DFT results

TaSi2 (P6222), solute Re atoms, chemical potentials bounded by the elemental phases or spontaneous vacancy formation, competing compounds not considered by optB86b-vdW on r²SCAN geometries (remark: not checked against measurements) -> equilibrium E_a for interstitial diffusion from the ground-state site, Ta-rich 4.90 eV, equilibrium E_a for interstitial diffusion from the ground-state site, Si-rich 6.26 eV
HfC (Fm-3m), dissolved Sb, rich limits set by the pure elements or spontaneous vacancies, ignoring other compounds by optB86b-vdW on r²SCAN geometries (remark: not checked against measurements) -> equilibrium E_a for interstitial diffusion from the ground-state site, Hf-rich 9.49 eV, equilibrium E_a for interstitial diffusion from the ground-state site, C-rich 9.41 eV
TiSi2 (Cmcm), dissolved Mg, rich limits set by the pure elements or spontaneous vacancies, ignoring other compounds by optB86b-vdW on r²SCAN geometries (remark: not checked against measurements) -> equilibrium E_a for interstitial diffusion from the ground-state site, Ti-rich 6.09 eV, equilibrium E_a for interstitial diffusion from the ground-state site, Si-rich 5.24 eV
ZrSi2 (Cmcm), solute Ga atoms, chemical potentials bounded by the elemental phases or spontaneous vacancy formation, competing compounds not considered by r2SCAN (remark: not checked against measurements) -> equilibrium E_a for interstitial diffusion from the ground-state site, Zr-rich 4.84 eV, equilibrium E_a for interstitial diffusion from the ground-state site, Si-rich 4.05 eV
TiSi (Pnma), solute In atoms, chemical potentials bounded by the elemental phases or spontaneous vacancy formation, competing compounds not considered by RPBE on r²SCAN geometries (remark: not checked against measurements) -> equilibrium E_a for interstitial diffusion from the ground-state site, Ti-rich 6.85 eV, equilibrium E_a for interstitial diffusion from the ground-state site, Si-rich 5.37 eV
MoP (P-6m2), solute In atoms, chemical potentials bounded by the elemental phases or spontaneous vacancy formation, competing compounds not considered by PBEsol on r²SCAN geometries (remark: not checked against measurements) -> equilibrium E_a for interstitial diffusion from the ground-state site, Mo-rich 7.89 eV, equilibrium E_a for interstitial diffusion from the ground-state site, P-rich 7.22 eV
NbSi2 (P6222), solute Co atoms, chemical potentials bounded by the elemental phases or spontaneous vacancy formation, competing compounds not considered by optB86b-vdW on r²SCAN geometries (remark: not checked against measurements) -> equilibrium E_a for interstitial diffusion from the ground-state site, Nb-rich 2.75 eV, equilibrium E_a for interstitial diffusion from the ground-state site, Si-rich 2.88 eV
TaN (P-6m2), dissolved Re, rich limits set by the pure elements or spontaneous vacancies, ignoring other compounds by optB86b-vdW on r²SCAN geometries (remark: not checked against measurements) -> equilibrium E_a for interstitial diffusion from the ground-state site, Ta-rich 11.53 eV, equilibrium E_a for interstitial diffusion from the ground-state site, N-rich 14.19 eV